Computed values

We ran PBE+D3(BJ) on a neutral S vacancy in TiS2 [P-3m1] (27-atom cell, S-rich) and found that its formation energy is 2.3 eV.

When neutral Ti on the Nb site in rhombohedral Ti2TaNbRu4 [#166] (32-atom supercell, referenced to the pure elements) is calculated with DFT-r2SCAN, the formation energy is -1.3 eV.

We ran DFT (LDA) on a neutral As interstitial in monoclinic Ga4AlAs5 [#8] (30-atom supercell, referenced to the pure elements) and found that its formation energy is 3.3 eV.

We ran DFT-r2SCAN on a neutral Co vacancy in monoclinic CoPdTe4 [#10] (24-atom supercell, referenced to the pure elements) (remark: doubtful: it includes the strain energy of another functional's geometry) and found that its formation energy is 1.1 eV.